{"compound": "SnSiGeN₄", "space_group": "Pm", "method": "PET-MAD-S 1.6 (machine-learned potential)", "formation energy [eV/atom]": -0.32}
{"compound": "Cd₃ZnS₂Te₂", "space_group": "Cmm2", "method": "PET-MAD-S 1.6 (machine-learned potential)", "formation energy [eV/atom]": -0.68}